Q: What does r2SCAN + T-matrix and Boltzmann transport give for a Sn dopant on an In site in GaInO₄Zn [R3m] (ordered host, defect charge +1, carrier scattering of phonons omitted, direction-averaged) (remark: this method missed its lab check on dopants that give free carriers; the defect's scattering is probably a little low; the real, disordered material conducts heat much less well)?
A: The lattice thermal conductivity at 300 K (1e17 defects/cm³) is 24.8 W/(m K), the lattice thermal conductivity at 300 K (1e18 defects/cm³) is 24.8 W/(m K), the lattice thermal conductivity at 300 K (1e19 defects/cm³) is 24.7 W/(m K), the lattice thermal conductivity at 300 K (1e20 defects/cm³) is 24.1 W/(m K) and the lattice thermal conductivity at 300 K (1e21 defects/cm³) is 20.7 W/(m K).

Q: What does PBEsol (partly with r2SCAN force constants) + T-matrix and Boltzmann transport give for a Rh dopant on a Ga site in GaN (q = +2, defect density 1×10²⁰ cm⁻³, without phonon-carrier scattering, orientational average) (remark: the same calculation in r2SCAN missed its lab check on dopants that give free carriers; the defect's scattering is probably a little low; from a small supercell, whose images affect the defect strongly)?
A: The lattice thermal conductivity at 200 K is 190 W/(m K), the lattice thermal conductivity at 400 K is 92.3 W/(m K) and the lattice thermal conductivity at 600 K is 63.9 W/(m K).